Simulation summary

Compound & Case & Theory & Remark & Result \\
\hline
gas-phase reaction SiHEt3 → SiHEt2 + Et & - & r²SCAN-D4//PBE0-D3(BJ) & - & bond dissociation enthalpy at 298 K 329.4 kJ/mol \\
the gas-phase reaction InFCl2 → InFCl + Cl & - & CCSD(T)//PBE0-D3(BJ) & not checked against measurements & bond dissociation enthalpy at 298 K 351.4 kJ/mol \\
gas-phase reaction MoFCl5 → MoCl5 + F & - & PBE0-D3(BJ) & - & bond dissociation enthalpy at 298 K 263.6 kJ/mol; reaction entropy at 298 K and 1 bar 144 J/(mol K) \\
the gas-phase reaction AlMe(NMe2)2 → Al(NMe2)2 + Me & - & CCSD(T)//PBE0-D3(BJ) & not checked against measurements & bond dissociation enthalpy at 298 K 350.4 kJ/mol \\
gas-phase reaction Ru(tfac)2 → Ru(tfac) + tfac & tfac: trifluoroacetylacetonato & PBE0-D3(BJ) & not checked against measurements; a ground state's spin is unsure & bond dissociation enthalpy at 298 K 443.3 kJ/mol; reaction entropy at 298 K and 1 bar 220 J/(mol K) \\
the gas-phase reaction Rh(EtCp)(cod) → Rh(cod) + EtCp & cod: 1,5-cyclooctadiene & ωB97M-V//PBE0-D3(BJ) & not checked against measurements; unsure, as CCSD(T) disagrees & bond dissociation enthalpy at 298 K 385.7 kJ/mol; reaction Gibbs free energy at 298 K and 1 bar 320 kJ/mol; reaction Gibbs free energy at 500 K and 1 bar 274 kJ/mol; reaction Gibbs free energy at 700 K and 1 bar 228 kJ/mol \\
gas-phase reaction Co(CO)2(NO)(PMe3) → Co(CO)2(NO) + PMe3 & - & ωB97M(2)//PBE0-D3(BJ) & this method missed its lab check; the functionals disagree widely; far from the other functionals & bond dissociation enthalpy at 298 K 297.6 kJ/mol \\
gas-phase reaction Fe(dmbd)(CO)3 → Fe(CO)3 + dmbd & dmbd: 2,3-dimethylbutadiene & ωB97M-V//PBE0-D3(BJ) & not checked against measurements; unsure, as CCSD(T) disagrees & bond dissociation enthalpy at 298 K 236.9 kJ/mol; reaction Gibbs free energy at 298 K and 1 bar 171 kJ/mol; reaction Gibbs free energy at 500 K and 1 bar 125 kJ/mol; reaction Gibbs free energy at 700 K and 1 bar 81 kJ/mol \\